Simulation summary

According to r2SCAN on HSE06 geometries, the Mg<sub>C</sub>-Sn<sub>C</sub> complex in C (No. 227) (charge -1, spin 1/2, about C1 symmetry, nucleus: C with 4 C at 1.45 to 1.55 Å, 4.37 Å from the atom with the most spin) (remark: in a test radical the isotropic part was over 25% off the all-electron value) has an A<sub>iso</sub>(¹³C) of 20.2 MHz and a dipolar ¹³C hyperfine coupling constant T (A∥ = a<sub>iso</sub> + 2T) of 1.34 MHz. At the DD-PBE0 on HSE06 geometries level, P on Si's site next to interstitial H in 3C-SiC (F-43m) (3C polytype, charge +1, spin 1/2, about C3v symmetry, nucleus: C with 4 Si at 1.87 to 1.90 Å, 3.56 Å from the atom with the most spin, mean of 3 alike) (remark: this charge is never the stable one) shows an A<sub>iso</sub>(¹³C) of 8.17 MHz, a dipolar ¹³C hyperfine coupling constant T (A∥ = a<sub>iso</sub> + 2T) of 0.21 MHz and a Voronoi atomic spin population ρ of 0.001 electrons.